Crystal & Space group & Functional & Computed band gap with SOC [eV] \\
\hline
Sr4Ca2Bi5 & #72 & r2SCAN+rVV10 & 0.00 \\
Pt5Ag2Zn & I4/mmm & r2SCAN & 0.00 \\